Computed values

compound	space group	functional	energy of formation [eV per atom]
Sc<sub>5</sub>BN<sub>6</sub>	No. 10	MACE-MPA-0 (machine-learned potential)	-1.30